Calculations on Pb3TiO5 (space group P1) with DD-r2SCANH with spin-orbit coupling yield a smallest vertical gap relative to the band gap Eg, both from DD-r2SCANH of 0.06 eV. Calculations on Be3H4ClF (space group P1) with DD-r2SCANH yield a smallest vertical gap relative to the band gap Eg, both from DD-r2SCANH of 0.31 eV.